Task: estimate the r2SCAN meta-GGA result for NbFeSr$_2$O$_6$ [#225].
Answer: total magnetic moment per atom 0.00 Bohr magnetons per atom